{"compound": "Sr2Cu2HfS5", "space_group": "C2/m", "method": "DFT (r2SCAN)", "electron effective mass along b [m₀]": 0.27, "effective mass m_n* for electrons 10° away from [10−1] [m₀]": 0.56, "effective mass m_n* for electrons 12° away from [101] [m₀]": 2.9}
{"compound": "PtCoP", "space_group": "P4/nmm", "method": "hybrid DFT (HSE06)", "computed electronic band gap [eV]": 0.00}
{"compound": "Zr2Mn3Ru", "space_group": "P63/mmc", "method": "DFT (r2SCAN)", "average volume per atom [Å³ per atom]": 16.3}
{"compound": "NbInS2", "space_group": "P63/mmc", "method": "DFT (r2SCAN)", "ε_2 at 3 eV excluding the intraband (Drude) term": 11, "ε_2 at 5 eV excluding the intraband (Drude) term": 15}
{"compound": "AgMgF3", "space_group": "Pnma", "method": "r2SCAN shifted to the HSE06 gap", "direct absorption edge (α = 1 μm⁻¹) [eV]": 5.03, "computed absorption onset relative to the band gap [eV]": 0.77, "direct absorption edge (α = 10 μm⁻¹) [eV]": 6.98, "optical absorption coefficient for vertical transitions at a wavelength of 589 nm [per μm]": 0.00, "ideal solar conversion efficiency of a 0.5 micron thick PV cell without phonon-assisted absorption [%]": 0.0}
{"compound": "Rb2SbClF6", "space_group": "C2/m", "method": "hybrid DFT (HSE06)", "computed min. direct gap [eV]": 3.85, "computed E_g^SOC [eV]": 3.85, "computed minimum direct band gap with spin-orbit coupling [eV]": 3.85}
{"compound": "Sr2Ni3PdGe4", "space_group": "P-4m2", "method": "DFT (r2SCAN)", "density of electronic states at ε_F [per eV per atom]": 0.53}
{"compound": "KSnO(AsO4)", "space_group": "Pna21", "method": "r2SCAN shifted to the HSE06 gap", "RI (long-wavelength limit)": 1.68, "high-frequency dielectric constant": 2.84, "refractive index at 589 nm": 1.71, "zero-frequency electronic birefringence Δn(0)": 0.001, "optical anisotropy Δn (589 nm)": 0.003, "Abbe number V_d": 45}